| Crystal | Case | Method | d_min(Y) at the lowest-energy domain-wall site [angstrom] | q_Bader(Y) at the most stable domain-wall site [e] | Distance from Y to its nearest bonded neighbour in the preferred domain [angstrom] | net atomic charge of Y from Bader analysis, preferred domain [e] |
|---|---|---|---|---|---|---|
| Y-doped 180° (100) domain wall (Y on the Hf site) in the polar orthorhombic Pca2_1 phase of HfO2 | tetragonal mode in phase across the wall, in-register polar layers, -1 charge state, defect position (0, 0, 0) in nonpolar parent cell units, one defect every 51 Å² of wall | r2SCAN+rVV10 | 2.16 | 2.25 | 2.14 | 2.24 |